First-principles data

Ba$_{3}$SnS$_{4}$ (No. 25) | SG4 | m$_{e}$* 0.57 m₀